{"compound": "silylated alpha-cristobalite SiO₂ (101) surface, 2.4 O-SiMe3 and 2.4 OH per square nanometer", "system": "etch step (*O)Si(CH3)3 + HCl(g) + H2O(g) → (*O)SiCl(CH3)2 + CH4(g) + H2O(g) (HCl replacing CH3, with H2O as the proton's relay), 1.63 nm² cell", "method": "HSE06-D3(BJ)//r2SCAN+rVV10", "remark": "r2SCAN+rVV10 missed its lab check on barriers; a higher saddle may lie on the way", "reaction barrier with respect to the adsorbed reactant [eV]": 2.44, "transition-state energy relative to the separated reactants [eV]": 1.23, "E_a,rev (from the adsorbed products) [eV]": 2.96}
{"compound": "amorphous Al₂SiO₅ network", "system": "reaction Si-O + NH3 → Si-NH2 + H-O of one molecule with one Si-O bond, at the bond with the lowest transition state found", "method": "r2SCAN+rVV10", "remark": "barely checked against measurements; a learned potential made the glass; probably about 0.2 eV too low, to judge by coupled cluster on molecules; the search is unsure in glasses with a metal; the attacked bond doesn't fully break; includes the molecule's move from another atom, where it may react more easily", "activation energy relative to the molecule's lowest-energy state next to the bond [eV]": 1.25}
{"compound": "clean TiN(100) surface", "system": "reaction Mo(NMe2)4 → C8H23MoN4* + H* (by C-H scission, on the surface's metal atoms; Mo(NMe2)4 = tetrakis(dimethylamido)molybdenum) at a full inhibitor layer of butanethiol (bound by BuSH → C4H9S* + ½ H2; 5.6 per nm²), less one molecule per cell,, 1.78 nm² cell", "method": "rev-vdW-DF2//r2SCAN+rVV10", "remark": "not checked against measurements; from a constrained structure, not a true saddle; its electronic state is in doubt; the inhibitors move aside, over an unknown barrier; the reference layer relaxed to a lower form", "energy barrier with respect to the adsorbed state [eV]": 4.16}
{"compound": "hydroxylated monoclinic ZrO2(-111), with 4.5 bridging OH per nm²", "system": "reaction O-H* + Ru(EtCp)2 → O-Ru(EtCp)* + EtCpH (Ru(EtCp)2 = bis(ethylcyclopentadienyl)ruthenium), 1.33 nm² cell", "method": "r2SCAN+rVV10", "remark": "this method missed its lab check on barriers", "energy barrier with respect to the adsorbed state [eV]": 1.88, "transition-state energy relative to the separated reactants [eV]": 0.79}
{"compound": "otherwise H-covered Si(001)-2×1", "system": "reaction SiH2Cl2(g) → SiHCl2* + H* (dissociative adsorption; SiHCl2 goes to the Ge atom and H to the Si atom) at the two atoms of one dimer (bare Si and bare Ge), 2.36 nm² cell", "method": "r2SCAN+rVV10", "remark": "this method missed its lab check on barriers", "activation energy with respect to the adsorbed reactant [eV]": 0.18, "transition-state energy relative to the separated reactants [eV]": -0.21, "reverse barrier [eV]": 2.01, "energetic span δE, max(E_j − E_i) with state j after state i [eV]": 0.18}
{"compound": "YF₃ (010)", "system": "ligand transfer F* + SiCl4 → Cl* + SiFCl3, which hands Cl to a top Y atom (originally bonded to 8 F), 1.66 nm² cell", "method": "ωB97M-V//r2SCAN+rVV10", "remark": "r2SCAN+rVV10 missed its lab check on barriers", "reaction barrier with respect to the adsorbed reactant [eV]": 0.79, "transition-state energy relative to the separated reactants [eV]": 0.24, "E_a,rev (from the adsorbed products) [eV]": 1.24, "effective activation energy E_a,eff (largest uphill climb from any state to a later one, desorption included) [eV]": 0.79}
{"compound": "H-precovered 4H-SiC(000-1) surface with bilayer steps, bare only where the reaction needs open sites", "system": "reaction N2(g) → N2* (addition to dangling bonds; one N atom bonds to each site) at two neighbouring atoms of a step's edge (bare Si and bare Si), 2.62 nm² cell", "method": "r2SCAN+rVV10", "remark": "this method missed its lab check on barriers; a spin crossing wasn't calculated; its electronic state is in doubt", "activation energy with respect to the adsorbed reactant [eV]": 0.16, "reverse barrier [eV]": 0.54, "energetic span δE, max(E_j − E_i) with state j after state i [eV]": 0.16}
{"compound": "Si(100)(2×1)-H, one H atop each dimer atom", "system": "etch step (*Si)2(*SiH)SiH + HF(g) → (*Si)2SiHF + *SiH2 (HF breaking the Si-Si dimer bond), 1.18 nm² cell", "method": "r2SCAN+rVV10", "remark": "this method missed its lab check on barriers", "reaction barrier with respect to the adsorbed reactant [eV]": 1.55, "transition-state energy relative to the separated reactants [eV]": 1.32, "reverse barrier [eV]": 2.58, "highest overall barrier between any state and a later state on the energy profile [eV]": 1.55}
{"compound": "wz-CoO(0001) with 5.7 bridging OH nm⁻², as a model of the native oxide on cobalt", "system": "reaction Ru(EtCp)2 → Ru(EtCp)* + EtCp* (Ru(EtCp)2 = bis(ethylcyclopentadienyl)ruthenium), 1.40 nm² cell", "method": "rev-vdW-DF2//r2SCAN+rVV10", "remark": "r2SCAN+rVV10 missed its lab check on barriers; a lower path may exist; the saddle covers only part of the step; this method nearly closes the oxide's gap", "energy barrier with respect to the adsorbed state [eV]": 2.21, "transition-state energy relative to the separated reactants [eV]": 1.42}
{"compound": "CuCl (110)", "system": "ligand transfer Cl* + H(Me2amd) → Me2amd* + HCl (Me2amd = N,N'-dimethylacetamidinate), which hands Me2amd to a top Cu atom (originally bonded to 3 Cl), 1.60 nm² cell", "method": "ωB97M-V//r2SCAN+rVV10", "remark": "r2SCAN+rVV10 missed its lab check on barriers; a higher saddle may lie on the way; the whole slab distorted, so it may not be the real surface", "reaction barrier with respect to the adsorbed reactant [eV]": 1.78, "transition-state energy relative to the separated reactants [eV]": 0.51, "backward barrier from an intermediate [eV]": 0.41}
{"compound": "organosilicate glass (SiCOH) with CH3/Si = 1/3 (Si₃₀C₁₀O₅₅H₃₀ model)", "system": "reaction Si-CH3 + H2 → Si-H + CH4 of one molecule with one Si-CH3 bond, at the bond with the lowest transition state found", "method": "PBE0-D3(BJ) on r2SCAN+rVV10 geometries", "remark": "barely checked against measurements; the glass is a bond-switching model; probably about 0.2 eV too low, to judge by coupled cluster on molecules", "activation energy relative to the molecule's lowest-energy state next to the bond [eV]": 2.57}
{"compound": "clean Ge(001)-2×1", "system": "reaction Sb (second layer) + Ge (top layer) → Sb (top layer) + Ge (second layer) (direct exchange between the top two layers; the two bonded atoms swap places directly, with no adatom or vacancy to help), 2.56 nm² cell", "method": "r2SCAN+rVV10", "remark": "not checked against measurements; a bare dimer is flat rather than buckled in some state; the reference surface relaxed to a lower form", "E_act [eV]": 1.24, "reverse barrier [eV]": 1.88, "energetic span δE, max(E_j − E_i) with state j after state i [eV]": 1.24}
{"compound": "bare Ru(0001) slab", "system": "reaction CoCp2 → Co(C5H5)* + C5H5* (CoCp2 = bis(cyclopentadienyl)cobalt), 1.01 nm² cell", "method": "optB88-vdW//r2SCAN+rVV10", "remark": "r2SCAN+rVV10 missed its lab check on barriers; a higher saddle may lie on the way; an unconfirmed saddle", "energy barrier with respect to the adsorbed state [eV]": 0.57, "transition-state energy relative to the separated reactants [eV]": -0.99}
{"compound": "HfF₄ in amorphous form", "system": "ligand transfer F* + SiHCl(CH3)2 → Cl* + SiHF(CH3)2, which hands Cl to a top Hf atom (originally bonded to 6 F), 1.39 nm² cell", "method": "rev-vdW-DF2//r2SCAN+rVV10", "remark": "r2SCAN+rVV10 missed its lab check on barriers; one site of one small amorphous model", "reaction barrier with respect to the adsorbed reactant [eV]": 0.57, "transition-state energy relative to the separated reactants [eV]": -0.12, "E_a,rev (from the adsorbed products) [eV]": 0.66, "effective activation energy E_a,eff (largest uphill climb from any state to a later one, desorption included) [eV]": 0.64}
{"compound": "OH-terminated amorphous InGaZnO₄ (6.9 OH/nm²)", "system": "reaction O-BCl2* + H2O → O-BCl(OH)* + HCl (co-reactant's ligand exchange; following O-H* + BCl3 → O-BCl2* + HCl; the grafted B is bonded to one O and one OH of the surface), 1.16 nm² cell", "method": "ωB97M-V//r2SCAN+rVV10", "remark": "r2SCAN+rVV10 missed its lab check on barriers; one patch of a glass that a learned potential made; the barrier may be largely the molecule's release from another site; the saddle covers only part of the step; the saddle may be that of another motion", "activation energy with respect to the adsorbed reactant [eV]": 0.49, "transition-state energy relative to the separated reactants [eV]": -0.53, "maximum uphill energy along the full pathway through desorption, from any state to any later one [eV]": 1.02}
{"compound": "(010)-oriented β-Ga₂O₃ with a hydroxylated surface, 5.8 terminal and 5.8 bridge-bonded OH per nm²", "system": "reaction OH* + EtSH → SEt* + H2O (surface group's replacement), 1.37 nm² cell", "method": "ωB97M-V//r2SCAN+rVV10", "remark": "not checked against measurements", "activation energy with respect to the adsorbed reactant [eV]": 0.52, "transition-state energy relative to the separated reactants [eV]": -0.22, "activation energy of the reverse reaction starting from the adsorbed products [eV]": 0.56, "maximum uphill energy along the full pathway through desorption, from any state to any later one [eV]": 0.56}
{"compound": "clean m-HfO₂(001)", "system": "etch step *Hf + *OH + HBr(g) → *Hf-Br + H2O(g) (HBr turning OH into H2O; once the site has reacted with 1 HBr), 1.06 nm² cell", "method": "ωB97M-V//r2SCAN+rVV10", "remark": "not checked against measurements; a higher saddle may lie on the way; a lower path may exist; the reference surface relaxed to a lower form; the saddle covers only a later part of the step; the surface is metastable, as it has a lower form", "reaction barrier with respect to the adsorbed reactant [eV]": 0.67, "transition-state energy relative to the separated reactants [eV]": -0.03, "effective activation energy E_a,eff (largest uphill climb from any state to a later one, desorption included) [eV]": 0.67}
{"compound": "a-Al₂O₃ with a surface OH coverage of 7.2 per nm²", "system": "reaction C5H15N2OSi* + H* → C5H16N2OSi at a full inhibitor layer of tris(dimethylamino)(methyl)silane (bound by SiMe(NMe2)3 + H* → SiC5H15N2* + C2H7N; 1.8 per nm²), 1.11 nm² cell", "method": "rev-vdW-DF2//r2SCAN+rVV10", "remark": "r2SCAN+rVV10 missed its lab check on layers' densities and losses; one patch of a glass that a learned potential made; the slab has a lower form", "ΔE‡ [eV]": 0.67, "E_rxn, adsorbed final state [eV]": 0.57, "reaction energy after desorption of the gaseous product [eV]": 1.65, "E_des of the gaseous product [eV]": 1.08}
{"compound": "amorphous MgSiO3", "system": "reaction Si-O + HF → Si-F + H-O of one molecule with one Si-O bond, mean over 3 typical bonds", "method": "PBE0-D3(BJ) on r2SCAN+rVV10 geometries", "remark": "barely checked against measurements; a learned potential made the glass; probably about 0.2 eV too low, to judge by coupled cluster on molecules; the search is unsure in glasses with a metal; many such bonds gave no path; at some sites the attacked bond doesn't fully break; at some sites a higher saddle may lie on the way; at some sites it includes the molecule's move from another atom, where it may react more easily", "activation energy relative to the molecule's lowest-energy state next to the bond [eV]": 1.42}
{"compound": "α-AlF₃ (01-12) surface with one additional AlF₃ unit on it", "system": "ligand transfer F* + Si(CH3)4 → CH3* + SiF(CH3)3, which hands CH3 to the added Al atom (originally bonded to 5 F), 1.92 nm² cell", "method": "rev-vdW-DF2//r2SCAN+rVV10", "remark": "r2SCAN+rVV10 missed its lab check on barriers; a higher saddle may lie on the way; the barrier may be largely the molecule's release from another site", "reaction barrier with respect to the adsorbed reactant [eV]": 1.32, "transition-state energy relative to the separated reactants [eV]": 0.60, "E_a,rev (from the adsorbed products) [eV]": 1.56}
{"compound": "bare Cu(111) slab", "system": "reaction C4H10O3P* + H2 → BuPO3H2 + H* at a full inhibitor layer of butylphosphonic acid (bound by BuPO3H2 → PC4H10O3* + ½ H2; 5.4 per nm²), 1.48 nm² cell", "method": "optB88-vdW//r2SCAN+rVV10", "remark": "r2SCAN+rVV10 missed its lab check on layers' densities and losses; includes a rearrangement of the surface; other bonds change too; the saddle may be that of another motion; the top comes before the co-reactant splits", "energy barrier with respect to the adsorbed state [eV]": 1.02}
{"compound": "phosphosilicate glass (P/Si molar ratio 0.125, simulated as Si₃₂P₄O₇₄)", "system": "reaction Si-O + NH3 → Si-NH2 + H-O of one molecule with one Si-O bond, at the bond with the lowest transition state found", "method": "r2SCAN on r2SCAN+rVV10 geometries", "remark": "barely checked against measurements; the glass is a bond-switching model; probably about 0.2 eV too low, to judge by coupled cluster on molecules; a higher saddle may lie on the way", "activation energy relative to the molecule's lowest-energy state next to the bond [eV]": 1.08}
{"compound": "GaN(10-10), with one OH on each top Ga and one H on each top N", "system": "etch step *Ga + *NH + HCl(g) + H2O(g) → *Ga-Cl + *NH-H + H2O(g) (HCl splitting its H-Cl bond over Ga and NH, with H2O as the proton's relay), 0.99 nm² cell", "method": "r2SCAN+rVV10", "remark": "not checked against measurements", "reaction barrier measured from the adsorbed initial state [eV]": 1.59, "transition-state energy relative to the separated reactants [eV]": 0.46, "reverse barrier height measured from the adsorbed product state [eV]": 0.21, "largest forward energy span between any two states of the reaction profile, including desorption [eV]": 1.95}
{"compound": "Cu2O(100) with 5.6 bridging OH per nm² (a model of copper's native oxide)", "system": "reaction Ru(C6H6)(chd) → Ru(C6H6)* + chd (Ru(C6H6)(chd) = (benzene)(1,3-cyclohexadiene)ruthenium), 1.43 nm² cell", "method": "rev-vdW-DF2//r2SCAN+rVV10", "remark": "r2SCAN+rVV10 missed its lab check on barriers; a lower path may exist; from a constrained structure, not a true saddle", "energy barrier with respect to the adsorbed state [eV]": 2.76, "transition-state energy relative to the separated reactants [eV]": 2.01}